Calculated properties

formula	case	theory	contrib. of named motion to band [%]
SiO2(101) (α-cristobalite, 4.9 single silanols/nm²)	band of the bend of OH bonded to Si (mixed with the motion of the slab's own bonds; Si-O stretch of OH bonded to Si; 8 modes per cell), cell covering 1.6 square nanometres	r2SCAN+rVV10	57